Ba2Cu2MnO2Se2 in I4/mmm / PBEsol / formation energy: -1.43 eV/atom
In3AlS6 in Cm / rVV10 / formation energy: -0.78 eV/atom
ScZr2Al in P4/mmm / optPBE-vdW / formation energy: -0.29 eV/atom
Ti3Ru in Immm / HSE06 (remark: doubtful: it includes the strain energy of another functional's geometry) / formation energy: -0.49 eV/atom
Nb3Ru6InGa2 in Immm / PET-OMAD-S (machine-learned potential) / formation energy: -0.41 eV/atom
RbNaSc2S4 in P-6m2 / WC / formation energy: -1.80 eV/atom
MgCdGe2As4 in I-4 / HSE06 / formation energy: -0.26 eV/atom
TaWMo4 in Cmmm / TM / formation energy: -0.10 eV/atom
TaNbRu3 in Cmcm / MS-PBEl / formation energy: -0.21 eV/atom
NaAgS in P63/mmc / HSE06 / formation energy: -0.65 eV/atom
InPS in P21/m / PET-OMAD-S (machine-learned potential) / formation energy: -0.30 eV/atom
MgAl2O4 spinel in Fd-3m / MACE-MPA-0 (machine-learned potential) / formation energy: -3.13 eV/atom; vs lab value: formation enthalpy -2299.9 kJ/mol (298 K)